| formula | symmetry | case | theory | formation energy from the elements [eV atom⁻¹] |
|---|---|---|---|---|
| intermetallic SrCo3Ga2 | No. 191 | no spin | DFT (r2SCAN) | 0.04 |
| intermetallic Y3Pt2AgIn3 | No. 189 | - | DFT (r2SCAN) | -0.94 |